PBEsol+D3 run on Al1 Ga1 In2 Sb4 in #115, silicon on the gallium site (SiGa), site fraction 1/4 (remark: doubtful: it includes the strain energy of another functional's geometry) finished: energy of substitution = 1.1 eV
PBE run on C5 Si3 in #215 finished: calculated energy band gap = 1.4 eV
rev-vdW-DF2 run on S3 Se4 Te1 W4 in #8 finished: cell volume per atom = 20 Å3/atom
PBEsol run on C1 Ge1 Si1 Sn1 in #160 finished: average DOS within approximately ±0.4 eV of the Fermi level = 0.056 states/eV per atom
PBEsol run on NbWMoC3 in Amm2, (010) surface, 7.4 Å film finished: workfunction = 4.3 eV
HSE06 run on ordered Sn0.625Si0.375 in #215 finished: calculated energy band gap = 0.2 eV
LDA run on C2 Si1 Ta1 in #186 finished: average DOS within approximately ±0.4 eV of the Fermi level = 0.352 states/eV per atom
LDA run on CoB, (100) film, about 8 Å thick finished: workfunction = 4.7 eV
SevenNet-0 (machine-learned potential) run on O12 P2 Sb1 Sr5 in #10 finished: cell volume per atom = 13 Å3/atom
r2SCANh run on Bi1 Cd2 Ga2 S8 Sb1 in #5 finished: calculated energy band gap = 1.5 eV
PBEsol run on NbMoSe4, sheet finished: average DOS within approximately ±0.4 eV of the Fermi level = 0.618 states/eV per atom
HSE06@PBE run on SiO2 in P1, Sb substituting for Si (site 3 of 4), 1 in 8 finished: calculated maximum gap around the Fermi energy = 3.393 eV, calculated occupied-unoccupied gap = 1.858 eV, net spin magnetic moment per cell = 1 Bohr magnetons, largest local magnetic moment (spin contribution) = 0.211 Bohr magnetons [experimental value: undoped SiO2 (quartz, P3121): band gap 9.0 eV (approximate)]
PBE run on Al1 B2 N3 in #8, (010) face, 5.3 Å thick layer finished: specific surface energy = 1.3 J/m2
PBE+D3(BJ) run on HfZrTi2S8 in P3m1, neutral Ti vacancy (site 2 of 2), 36-atom cell, from the pure elements finished: formation energy E_f = 5.6 eV
r2SCAN run on cubic BaSnO3 in Pm-3m, Au substituting for Ba, 25% Au (remark: doubtful: the result may have an error that comes from the set-up or the analysis) finished: ⟨d⟩ from the doped site to its 12 NNs = 2.900 angstrom
PBE+D3(BJ) run on InGa3Se3S in P3m1, neutral Se vacancy (site 1 of 3), 32-atom cell finished: average outward breathing displacement of the defect's nearest neighbours = -0.265 angstrom, largest displacement of a host atom = 0.274 angstrom
RPBE run on Mg4SSeTe2 in Pm (remark: doubtful: it includes the strain energy of another functional's geometry) finished: formation energy per atom = -1.1 eV per atom
PBEsol run on Ga1 Li1 S2 in #156, neutral vacancy on the sulfur sublattice (VS) (next to 1 Ga and 3 Li), 36-atom host supercell finished: average outward breathing displacement of the defect's nearest neighbours = -0.131 angstrom, largest displacement of a host atom = 0.541 angstrom
r2SCAN+D3(BJ) run on PbHgTe2 in P3m1, sheet, 3 layers (remark: doubtful: the k-mesh, or the interpolation on it, may be too coarse) finished: E_vac − E_VBM = 4.9 eV
PBE run on Ti2OS2 in P-6m2, (11-20) surface, 8.4 Å film finished: workfunction = 4.2 eV
PBEsol run on InGa4Sb5 in Cm, Zn substituting for Ga (site 2 of 4), 1 in 12 finished: energy of substitution = 0.3 eV
PBEsol run on O5 Ta2 in #55, hafnium on the tantalum site (HfTa), site fraction 1/8 (remark: doubtful) finished: net spin magnetic moment per cell = 0.407 Bohr magnetons, largest local magnetic moment (spin contribution) = 0.042 Bohr magnetons
HSE06@PBE run on ordered AlP0.6As0.4 in #44, (100) face, 3.9 Å thick layer finished: CBM depth below vacuum = 3.5 eV
MACE-MPA-0 (machine-learned potential) run on Ag2 Cd3 Ni2 Sn3 in #6 finished: shear modulus (VRH average) = 20.14 GPa, modulus of elasticity (Hill average) = 54.78 GPa, maximum zone-centre vibrational frequency of the computational cell = 176.8 1/cm, Hill-averaged Poisson ratio = 0.360, polycrystalline longitudinal sound velocity = 3.335 km s⁻¹, S-wave velocity of the polycrystalline material = 1.559 km s⁻¹